DFT results

r²SCAN gives an O atom (bonded to 1 In and 2 Ga; 3.76 Å from the defect) at an O vacancy (charge 0; the missing O was bonded to 2 Ga and 1 Zn; nearest metals Ga at 1.5 Å, Ga at 1.6 Å, Zn at 1.9 Å, Ga at 3.5 Å and Zn at 3.5 Å) in amorphous In-Ga-Zn oxide (In:Ga:Zn = 1:3:2) (remark: not checked against measurements; a learned potential made the glass; with the core hole its sign may differ) an initial-state contribution to the O 1s binding energy shift from the average over O atoms in the defect-free film of -0.12 eV and an O 1s binding energy shift in the initial-state approximation, relative to the same atom without the defect of -0.09 eV.

r²SCAN gives an O atom (bonded to 1 In, 1 Ga and 2 Zn; 3.21 Å from the defect) at an O vacancy (charge 0; the missing O was bonded to 1 Ga and 2 Zn; nearest metals Ga at 1.5 Å, Zn at 1.7 Å, Zn at 2.2 Å, Zn at 3.1 Å and Zn at 3.2 Å) in amorphous In-Ga-Zn oxide (In:Ga:Zn = 1:1:4) (remark: not checked against measurements; a learned potential made the glass; with the core hole its sign may differ) an initial-state contribution to the O 1s binding energy shift from the average over O atoms in the defect-free film of 0.28 eV and an O 1s binding energy shift in the initial-state approximation, relative to the same atom without the defect of -0.01 eV.

r²SCAN predicts that an O atom (bonded to 2 In and 2 Ga; 3.17 Å from the defect) at an O vacancy with one H 3.2 Å away (charge -1; as H on metal; the missing O was bonded to 3 In and 1 Ga; the metals nearest to the vacant site are Ga at 1.7 Å, In at 1.8 Å, In at 2.5 Å, Ga at 3.6 Å and Ga at 3.7 Å) in amorphous In-Ga oxide (In:Ga = 1:1) (remark: not checked against measurements; a learned potential made the glass; metals trap two of the electrons, and in HSE06 such forms are almost never as stable as charge +1; without the cell's charged background, about 0.2 eV higher per unit of positive charge; with the core hole its sign may differ) has an initial-state contribution to the O 1s binding energy shift from the average over O atoms in the defect-free film of 0.14 eV and an O 1s binding energy shift in the initial-state approximation, relative to the same atom without the defect of 0.32 eV.

r²SCAN predicts that an O atom (bonded to 3 In; 3.46 Å from the defect) at interstitial H (charge +1; as a hydroxyl; nearest metals In at 2.6 Å, In at 2.7 Å, In at 3.1 Å, In at 3.3 Å and In at 3.4 Å) in non-crystalline In2O3 (remark: not checked against measurements; a learned potential made the glass; includes a lasting rearrangement of the glass; without the cell's charged background, about 0.2 eV higher per unit of positive charge; with the core hole its sign may differ) has an initial-state contribution to the O 1s binding energy shift from the average over O atoms in the defect-free film of -0.16 eV and an O 1s binding energy shift in the initial-state approximation, relative to the same atom without the defect of -0.08 eV.

r²SCAN predicts that an O atom (bonded to 3 In; 3.21 Å from the defect) at interstitial H (charge +1; as a hydroxyl; nearest metals In at 2.5 Å, In at 2.6 Å, Ga at 2.6 Å, In at 3.0 Å and In at 3.3 Å) in amorphous In-Ga mixed oxide with a molar In-to-Ga ratio of 2:1 (remark: not checked against measurements; a learned potential made the glass; without the cell's charged background, about 0.2 eV higher per unit of positive charge; with the core hole its sign may differ) has an initial-state contribution to the O 1s binding energy shift from the average over O atoms in the defect-free film of -0.12 eV and an O 1s binding energy shift in the initial-state approximation, relative to the same atom without the defect of -0.04 eV.

r²SCAN predicts that an O atom (bonded to 3 In; 3.45 Å from the defect) at an O vacancy holding one H (charge -1; as H on metal; the missing O was bonded to 3 In and 1 Ga; nearest metals In at 1.9 Å, In at 2.0 Å, Ga at 2.1 Å, In at 2.7 Å and Ga at 3.7 Å) in amorphous In-Ga mixed oxide with a molar In-to-Ga ratio of 3:1 (remark: not checked against measurements; a learned potential made the glass; it may ionize in a larger cell; metals trap two of the electrons, and in HSE06 such forms are almost never as stable as charge +1; without the cell's charged background, about 0.2 eV higher per unit of positive charge; with the core hole its sign may differ) has an initial-state contribution to the O 1s binding energy shift from the average over O atoms in the defect-free film of -0.14 eV and an O 1s binding energy shift in the initial-state approximation, relative to the same atom without the defect of 0.14 eV.

r²SCAN predicts that an O atom (bonded to 3 Ga; to 3 Ga and 1 Zn without the defect; 2.56 Å from the defect) at an O vacancy holding one H (charge -1; as H on metal; the missing O was bonded to 1 In, 1 Ga and 1 Zn; nearest metals Ga at 1.7 Å, In at 2.0 Å, Zn at 2.2 Å, Ga at 3.2 Å and Ga at 3.7 Å) in a-In–Ga–Zn–O with cation ratio In:Ga:Zn = 1:4:1 (remark: not checked against measurements; a learned potential made the glass; metals trap two of the electrons, and in HSE06 such forms are almost never as stable as charge +1; without the cell's charged background, about 0.2 eV higher per unit of positive charge; with the core hole its sign may differ) has an initial-state contribution to the O 1s binding energy shift from the average over O atoms in the defect-free film of 0.21 eV and an O 1s binding energy shift in the initial-state approximation, relative to the same atom without the defect of -0.03 eV.

r²SCAN gives an O atom (neighbours Zn at 1.97 Å (which has 4 O), In at 2.14 Å (5 O), Zn at 2.20 Å (4 O), In at 2.29 Å (6 O)) in a-In–Ga–Zn–O with cation ratio In:Ga:Zn = 2:1:3 (defect-free, quenched sample 4) (remark: not checked against measurements; a learned potential made the glass) an initial-state contribution to the O 1s binding energy shift from the average over O atoms in the defect-free film of -0.30 eV.

r²SCAN gives an O atom (bonded to 1 In, 1 Ga and 2 Zn; 3.61 Å from the defect) at an O vacancy holding one H (charge -1; as H on metal; the missing O was bonded to 3 Ga; nearest metals Ga at 1.7 Å, Ga at 2.0 Å, Ga at 2.2 Å, Ga at 3.0 Å and Zn at 3.3 Å) in a-InGaZnO4 cooled at a rate of 3 × 10¹² K/s (remark: not checked against measurements; a learned potential made the glass; metals trap two of the electrons, and in HSE06 such forms are almost never as stable as charge +1; without the cell's charged background, about 0.2 eV higher per unit of positive charge; with the core hole its sign may differ) an initial-state contribution to the O 1s binding energy shift from the average over O atoms in the defect-free film of 0.04 eV and an O 1s binding energy shift in the initial-state approximation, relative to the same atom without the defect of -0.22 eV.

r²SCAN gives an O atom (bonded to 1 In and 2 Ga; 2.89 Å from the defect) at an O vacancy (charge 0; the missing O was bonded to 2 Ga; nearest metals Ga at 1.6 Å, Ga at 1.7 Å, Ga at 2.6 Å, In at 3.3 Å and In at 3.5 Å) in amorphous In-Ga mixed oxide with a molar In-to-Ga ratio of 1:2 (remark: not checked against measurements; a learned potential made the glass; with the core hole its sign may differ) an initial-state contribution to the O 1s binding energy shift from the average over O atoms in the defect-free film of -0.07 eV and an O 1s binding energy shift in the initial-state approximation, relative to the same atom without the defect of -0.08 eV.

r²SCAN gives an O atom (bonded to 1 In, 1 Ga and 1 Zn; 3.97 Å from the defect) at an O vacancy holding one H (charge +1; as H on metal; the missing O was bonded to 2 In and 1 Ga; nearest metals Ga at 1.9 Å, In at 2.3 Å, In at 2.3 Å, Zn at 3.0 Å and In at 3.7 Å) in a-In–Ga–Zn–O with cation ratio In:Ga:Zn = 1:2:1 (remark: not checked against measurements; a learned potential made the glass; without the cell's charged background, about 0.2 eV higher per unit of positive charge; with the core hole its sign may differ) an initial-state contribution to the O 1s binding energy shift from the average over O atoms in the defect-free film of -0.17 eV and an O 1s binding energy shift in the initial-state approximation, relative to the same atom without the defect of -0.01 eV.

r²SCAN gives an O atom (bonded to 3 In and 1 Zn; 3.49 Å from the defect) at interstitial H (charge -1; as a hydroxyl; nearest metals In at 2.5 Å, In at 2.5 Å, In at 2.7 Å, Zn at 2.8 Å and In at 2.9 Å) in amorphous In-Zn oxide (In:Zn = 1:1) (remark: not checked against measurements; a learned potential made the glass; it may ionize in a larger cell; metals trap two of the electrons, and in HSE06 such forms are almost never as stable as charge +1; without the cell's charged background, about 0.2 eV higher per unit of positive charge; with the core hole its sign may differ) an initial-state contribution to the O 1s binding energy shift from the average over O atoms in the defect-free film of -0.07 eV and an O 1s binding energy shift in the initial-state approximation, relative to the same atom without the defect of -0.15 eV.